DFT results

compound & space group & functional & mass per unit volume [g/cm³] \\
\hline
BaPbF6 & R-3 & PBEsol & 6.34 \\